Simulation summary

We ran hybrid DFT (HSE06) on Ag₂SSnTe₂ [#156] and found that its density of states within about 0.2 eV of the Fermi level is 0.477 states/eV per atom. We ran DFT (PBEsol) on CrIrTa₂ [#123] (at 8 GPa) and found that its density of states within about 0.2 eV of the Fermi level is 0.645 states/eV per atom and its mean Fermi velocity is 4.012 10⁵ m/s. When Ba2Cd3AgGe4 [C222] is calculated with r2SCAN+SOC (remark: doubtful), the density of states within about 0.2 eV of the Fermi level is 0.188 states/eV per atom. When CoNiTa₄ [#97] (+1.5% uniaxial strain along [001], other dimensions held) is calculated with DFT (LDA), the density of states within about 0.2 eV of the Fermi level is 0.944 states/eV per atom, the energy relative to the unstrained cell is 4.137 meV/atom and the uniaxial stress, positive in tension is 6.004 GPa.